DFT results

DFT (r2SCAN) gives the La2Pt3GaSi4 (101) surface [Ibam, no. 72] (remark: on (101), S next to La, H to La and Pt) an activation barrier Ea for H2S(ads) dissociation calculated with the r2SCAN functional of 0.09 eV and an ETS(H2S dissociation, r²SCAN) of -0.546 eV.